{"compound": "Pb2SeSn2Te3", "space_group": "R3m, #160", "system": "under biaxial strain of +1% in the (0001) plane, other dimensions fixed", "method": "DFT (r2SCAN)", "lowest optical-branch frequency at the BZ center (negative for an imaginary mode) [cm^-1]": -36.66}